Calculated properties

Crystal & Space group & System & Theory & Remark & Result \\
\hline
Al1 Mn2 O6 (131) & Pbcn & - & r2SCAN & - & work function Φ 6.89 eV \\
Ni3CuZn4 & Pmm2 & (001) surface & RPBE & relaxed again to a volume 8% larger than its try's & RPBE-calculated hydrogen adsorption energy ΔE_H* -0.32 eV; ΔE_CH3* (RPBE) 1.22 eV; RPBE adsorption energy of H relative to that of CH3 -1.53 eV \\